{"formula": "Ba2SnTiO6", "sg": "P4/mmm", "case": "under biaxial strain of -1.6% in the (001) plane", "xc": "rigid-ion Morse (force field)", "volume [Å³/atom]": 13.2}
{"formula": "Ni9Pt2Co", "sg": "P4/mmm", "xc": "EAM (force field)", "volume [Å³/atom]": 11.3}